Simulation summary

Compound & Space group & Theory & Result \\
\hline
Sr5CaMg & P4/mmm & DFT-r2SCAN & ρλ figure of merit along the worst transport axis 159 ×10⁻¹⁶ Ω m² \\
TiMo & Pmmn, #59 & DFT-r2SCAN & formation energy per atom -0.09 eV/atom \\
NiIrP & F-43m & DFT-r2SCAN & calculated band gap with SOC 0.00 eV \\
Ti5Cu2Ga5 & C2/m & DFT-r2SCAN & ρλ figure of merit along the worst transport axis 47.8 ×10⁻¹⁶ Ω m² \\
Cs3Re2NCl10 & I4/mmm & r2SCAN+rVV10 shifted to the HSE06 gap & real part of the refractive index at 589 nm with the electric field perpendicular to c 1.97; refractive index at 589 nm for light polarized along c 2.24 \\
KH2Br & Pmmn, #59 & r2SCAN+rVV10 & density of states effective mass of holes 4.5 m0; Nv at room temperature 2.4e+20 cm⁻³; energy separation between the two highest valence bands 0.00 eV \\
Ca3Ag4In & P4/mmm, #123 & DFT-r2SCAN & mean Ca Bader volume 14.5 Å3; mean Ag Bader volume 29.7 Å3; mean In Bader volume 24.8 Å3 \\
HfTiN2 & P4/mmm, #123 & DFT-r2SCAN & bare Drude plasma energy 7.90 eV; first (lowest) plasmon energy 2.90 eV; extent of the optically clear region above the plasmon energy 0.00 eV; plasmonic FOM (−Re ε/Im ε) at 633 nm 4.2; solar absorptivity of the opaque material 20 %; T_vis of a 10 nm film 70 % \\